crystal & space group & case & theory & remark & formation energy [eV] \\
\hline
Ba3ScBi2O9 & P-3m1 & neutral Ba vacancy (site 2 of 2), 30-atom cell, from the pure elements & optB88-vdW & doubtful: it includes the strain energy of another functional's geometry & 7.4 \\